First-principles data

zircon-type ZrSiO₄, defect pair of H in an interstitial position and substitutional P on the Si site, charge state -2, C1 symmetry
functional: PBEsol at r²SCAN's lattice
remark: the structure may be metastable in r2SCAN
H–P bond length at the defect: 1.414 Å